First-principles data

| Formula | Space group | System | Method | Remark | Result |
|---|---|---|---|---|---|
| Cu at the coincidence interface of Rh(111) with TiN(001) | - | one solute atom per 1.00 nm², matched at 16:11 surface cells, rotated by 4.3°, TiN strained by 2.4% and -0.8% | RPBE | the same calculation in r2SCAN missed its lab check; an idealized interface, with no sites tried inside the TiN | free-surface minus interface segregation energy per solute atom (Rice-Wang, negative = embrittling), with the solute on the Rh fracture surface -0.17 eV |
| amorphous In-Ga-Zn oxide (In:Ga:Zn = 1:4:1) | - | Ga atom (bonded to 5 O; 3.97 Å from the defect) at an O vacancy holding two H (charge +2; as one H on metal and a hydroxyl; the missing O was bonded to 2 Ga and 1 Zn; nearest metals Ga at 1.8 Å, Ga at 1.9 Å, Zn at 2.6 Å, Ga at 2.9 Å and Ga at 3.7 Å) | r2SCAN | such values missed their lab check; a learned potential made the glass | C_Q(⁷¹Ga) -22.6 MHz; electric field gradient asymmetry parameter 0.57 |
| amorphous InGaZnO_x (In/Ga/Zn molar ratio 10/1/1) | - | In atom (neighbours O at 2.15, 2.17, 2.22 and 2.43 Å; H at 1.73 Å; nearest metal Ga at 3.17 Å; 1.73 Å from the defect) at an O vacancy holding two H (charge 0; as two H on metals; the missing O was bonded to 3 In and 1 Ga; nearest metals Ga at 1.8 Å, In at 2.3 Å, In at 2.4 Å, In at 2.5 Å and In at 3.6 Å) | r2SCAN | such values missed their lab check, which had only other elements; a learned potential made the glass; includes a lasting rearrangement of the glass | indium-115 quadrupolar coupling C_Q -395 MHz; electric field gradient asymmetry parameter 0.84 |
| hexagonal boron nitride | - | complex formed by a Mg substitutional on B and an O substitutional on N, at the measured lattice, charge 0, atom: O with 2 B at 1.41 Å and 1 Mg at 1.92 Å, part of the defect | r2SCAN ΔSCF | such values missed their lab check | O 1s core-level shift with respect to O_N in the +1 charge state -2.91 eV; initial-state component of the O 1s XPS chemical shift, referenced to oxygen substituting for nitrogen in the +1 charge state -3.16 eV; final-state screening term in ΔE<sub>B</sub>(O 1s) relative to O_N(q = +1) 0.25 eV |
| amorphous In-Ga-Zn oxide (In:Ga:Zn = 2:3:1) | - | O atom (neighbours Ga at 1.88 Å (which has 4 O), In at 2.05 Å (5 O), In at 2.36 Å (7 O), In at 2.44 Å (6 O); 2.31 Å from the defect) at an O vacancy (charge +2; the missing O was bonded to 3 In and 1 Ga; nearest metals In at 2.4 Å, In at 2.4 Å, In at 2.5 Å, Ga at 2.6 Å and Ga at 2.6 Å) | r2SCAN with a full core hole | such values missed their lab check; a learned potential made the glass; includes a lasting rearrangement of the glass | defect-induced shift of the same atom's O K-edge onset -0.13 eV; centre-of-gravity shift of the O K-edge absorption spectrum with respect to the same atom in the defect-free cell 0.09 eV |
| metal-ferroelectric-metal stack of (111)-oriented Pca2_1 Hf<sub>0.5</sub>Zr<sub>0.5</sub>O<sub>2</sub> and Rh(111) electrodes at zero bias | - | 6 cation planes thick, ordered alloy, fcc Rh strained to fit the film, abrupt single-domain model, polarization counted from cubic fluorite, with 1 O added for each outermost cation at its top interface, polarized toward the top interface | RPBE on r2SCAN+rVV10 geometries | not checked against measurements; includes any change in the interface's reconstruction | relative formation energy ΔE<sub>f</sub> (stoichiometric interface as zero, O<sub>2</sub> reservoir at 0 K, uncorrected) -1.40 eV per O added |
| aqueous-phase reaction between NH<sub>2</sub>OH and GeH<sub>4</sub> forming GeH<sub>3</sub>(ONH<sub>2</sub>) and H<sub>2</sub> | - | undissociated molecules at 1 mol/L in pure water, no explicit solvent | ωB97M-V/C-PCM//B3LYP-D4 | checked against only a few measurements | Gibbs free energy change for the reaction at 25 °C 8.1 kJ mol⁻¹ |
| SiH<sub>2</sub>I<sub>2</sub>(ads) → SiHI<sub>2</sub>(ads) + H(ads) on Si-terminated TaSi<sub>2</sub>(10-12), CH<sub>3</sub>O-precovered at 7.9 nm⁻² | - | 1.53 nm² cell | r2SCAN+rVV10//rev-vdW-DF2 | not checked against measurements; the surface itself rearranges; the layer rearranges into a lower form than its reference; an adsorbed state may be short-lived; it may split as it lands; the layer has a lower arrangement that the search missed; the search may have missed a lower arrangement of the layer; may include a further rebuilding of the surface | energy of reaction with all species adsorbed separately -0.23 eV |
| zircon-type hafnium silicate | - | complex formed by a B substitutional on Si and a P substitutional on Si, charge 0, Cs symmetry, local vibrational mode: the 5th highest of 6, in a phonon gap | r2SCAN | its lab check passed, but had no case like this | harmonic vibrational frequency shift on substituting ¹⁰B for the defect's ¹¹B 26.2 cm⁻¹; harmonic isotopic shift on replacing ¹⁶O with ¹⁸O at a site 1.51 Å from the defect's B -3.0 cm⁻¹ |
| wurtzite gallium nitride | P6<sub>3</sub>mc | N-on-Ga antisite defect, charge -2, spin 1, about C1 symmetry, nucleus: Ga with 4 N at 1.91 to 1.93 Å, 2.69 Å from the atom with the most spin | HSE06 | the state is in doubt; the ground state is unsure; the isotropic part lacks core polarization | smallest-magnitude principal value of the ⁶⁹Ga hyperfine tensor 133 MHz; ⁶⁹Ga principal hyperfine coupling constant (second largest in magnitude) 135 MHz; ⁶⁹Ga A-tensor eigenvalue of largest magnitude 169 MHz |
| amorphous InGaZnO<sub>4</sub> with a surface OH density of 6.9 nm⁻² | - | those unreacted O-H bonds that were held in place (3 per cell) around the step O-H* + WF6 → O-WF5* + HF, 1.2 nm² cell | finite-field PBEsol | not checked against measurements; one small patch, and a learned potential made the glass; each bond is taken as a local mode | ΣI_IR of their stretches (before the step, E ∥ surface normal) 51 km/mol |
| β-phase ZrF<sub>4</sub>(100) | - | ligand transfer F* + TiCl4 → Cl* + TiFCl3, which hands Cl to a top Zr atom (originally bonded to 6 F; already with 2 Cl in place of as many F), 1.54 nm² cell | transition-state theory on HSE06-D3(BJ)//r2SCAN+rVV10 | r2SCAN+rVV10 missed its lab check on barriers; a higher saddle may lie on the way; other bonds change too; the barrier may be largely the molecule's release from another site; the products lie above the transition state; the saddle may be that of another motion | log10(rate/s⁻¹) per free site, from the gas at 1 Torr and 150 °C 3.4; log10(rate/s⁻¹) per free site, from the gas at 1 Torr and 250 °C 2.7; log10(rate/s⁻¹) per free site, from the gas at 1 Torr and 350 °C 2.3; lg(k/s⁻¹) at 150 °C, reactant already adsorbed 7.5; lg(k/s⁻¹) at 250 °C, reactant already adsorbed 8.4; lg(k/s⁻¹) at 350 °C, reactant already adsorbed 9.0 |
| polar orthorhombic (Pca21) HfO2 with Ca on 6.25% of the cation sites and compensating vacancies on 3.12% of the O sites | - | (111) film at 0% biaxial strain, one quasi-random Hf30Ca2O62 cell, uniform polarization reversal with oxygen crossing the cation planes, through Pbcm | r2SCAN+rVV10 | - | average volume per cation in the transition-state structure 33.10 Å^3; calculated band-gap energy (at the transition state) 3.9 eV |
| a Si dangling bond (backed by two O and one Si) with added S near the interface of SiO2 on Si(001) (model 2) | - | 0.9 Å into the amorphous SiO2 from interface 1 | r2SCAN | one site in one model; one charge is only metastable; a lower structure may be missing; the passivant also bonds to other atoms; includes a wider rearrangement of the stack; its rebonding leaves an atom further out short of a bond; the same calculation in HSE06 missed its lab check | (+1/0) charge transition level above the Si VBM -1.95 eV |
| cubic diamond (carbon) | - | substitutional Cd, charge -1, spin 1/2, about C3v symmetry, nucleus: C with 4 C at 1.52 to 1.54 Å, 3.67 Å from the atom with the most spin, mean of 3 alike | HSE06 | - | A(¹³C) principal value (smallest in magnitude) 5.29 MHz; A(¹³C) principal value (second largest in magnitude) 5.44 MHz; ¹³C hyperfine tensor eigenvalue with the largest absolute value 9.24 MHz; core spin-polarisation contribution to the ¹³C Fermi contact term -0.97 MHz |
| indium gallium oxide (amorphous, 1 In per 2 Ga) | - | O atom (of a hydroxyl; neighbours Ga at 1.85 Å (which has 4 O), In at 2.35 Å (6 O), In at 2.49 Å (6 O); H at 1.013 Å; 1.01 Å from the defect) at interstitial H (charge +1; as a hydroxyl; nearest metals Ga at 2.4 Å, In at 2.8 Å, Ga at 2.8 Å, In at 3.0 Å and Ga at 3.1 Å) | LAK with a full core hole on r2SCAN geometries | such values missed their lab check; a learned potential made the glass | defect-induced shift of the same atom's O K-edge onset 2.07 eV; centre-of-gravity shift of the O K-edge absorption spectrum with respect to the same atom in the defect-free cell 1.13 eV |
| zinc-blende gallium arsenide | F-43m | complex formed by an As-on-Ga antisite defect and a Be substitutional on Ga, charge +1, Cs symmetry, atom: the defect's Be, with 4 As as neighbours | r2SCAN | - | Einstein wavenumber ν̃_E in the stiffest direction with the remaining atoms held fixed 481 cm⁻¹; single-atom vibrational frequency along the axis of intermediate stiffness with all other atoms frozen 463 cm⁻¹; Einstein wavenumber along the softest principal axis (all other atoms fixed) 407 cm⁻¹ |
| cubic ruthenium monosilicide (RuSi) | Pm-3m | vacancy-mediated Al diffusion, on Si's site, paired with a vacancy of Si | r2SCAN | this method missed its lab check | Q at fixed vacancy concentration 2.81 eV |
| InGaZnO4 (R3m) with Sn on 4% of the Zn sites (4.9×10²⁰ cm⁻³) | - | crystal with Ga and Zn in separate layers, periodic array of neutral dopants, at the undoped r2SCAN lattice, no spin-orbit coupling | LAK on r2SCAN geometries | not checked against measurements | scattering potential of the dopant for conduction electrons (product of cell volume and r.m.s. matrix element, wave vector change 0.50 Å⁻¹, 0.80 eV from the band edge) 230 eV Å³ |
| HfS2 (P-3m1) with P on 1.04% of the S sites (3.1×10²⁰ cm⁻³) | - | bulk layered crystal, periodic array of neutral dopants, at the undoped r2SCAN+rVV10 lattice, no spin-orbit coupling | TASK on r2SCAN+rVV10 geometries | not checked against measurements | total magnetic moment per dopant 1 μ_B; magnetic moment of the phosphorus atom 0.34 μ_B; mag. moment on the atoms bonded to P 0.01 μ_B |
| aqueous equilibrium [Cu(C2H3O2)2]⁻ + C2H3O2⁻ ⇌ [Cu(C2H3O2)3]²⁻ | - | ligand, in any protonation state: acetate | ωB97M-V/C-PCM//B3LYP-D4 with no outer waters | the same calculation in ωB97M-V/SMD missed its lab check | log10 of the stability constant at 25 °C -6.1 |
| 4H-SiC (P63mc) with Be on 6.25% of the Si sites (3.0×10²¹ cm⁻³) | - | periodic array of neutral dopants, site beside 4 C (hexagonal), at the undoped r2SCAN lattice, site symmetry 3m, no spin-orbit coupling | LAK on r2SCAN geometries | not checked against measurements; another form is close in energy, and other methods may prefer it; its carriers are neither clearly free nor bound; the valence band edge is ill-defined | calculated average position of the spin-minority impurity-derived gap band with respect to the valence band top 0.26 eV; calculated E<sub>min</sub> − E<sub>V</sub> for the minority-spin impurity band in the band gap -0.32 eV; calculated minority-spin in-gap impurity band maximum above the valence band edge 0.68 eV; band filling of the minority-spin impurity states in the gap 6 %; degree of localisation on Be of the minority-spin impurity band in the gap 10 %; projection of the spin-down (minority) in-gap impurity band onto the atoms adjacent to Be 60 % |
| α-quartz silica | - | complex formed by a Ge substitutional on Si and a Hf substitutional on Si, charge -1, spin 1/2, about C1 symmetry, nucleus: O with 1 Ge at 1.79 Å and 1 Hf at 1.92 Å, 1.79 Å from the atom with the most spin | PBEsol on HSE06 geometries | a lower, rearranged state exists | ¹⁷O isotropic hyperfine coupling constant -12.9 MHz; anisotropic part b of the ¹⁷O hyperfine interaction (A∥ = a<sub>iso</sub> + 2b) -4.81 MHz; ¹⁷O quadrupole coupling constant -3.61 MHz; integrated spin magnetization in the atom's Voronoi volume 0.030 electrons |
| orthorhombic ordered Mg<sub>0.5</sub>Zn<sub>0.5</sub>O | Pmc2<sub>1</sub> | Si substitutional on Mg, an ordered alloy | HSE06 | this charge state isn't settled | minimum Si–O interatomic distance in charge state +2 1.66 Å; distance of the Si atom from the lattice site, charge +2 0.03 Å |